Simulation summary

## hexagonal LaPdSn [P-62m, #189], +4.5% uniaxial strain along [11-20]
r2SCAN results
lowest optical phonon frequency at Γ (imaginary shown as negative): 62.07 cm-1

## orthorhombic ScOBr (scandium oxybromide) [Imma, #74]
r2SCAN+D3(BJ) results
calculated lowest direct bandgap: 4.065 eV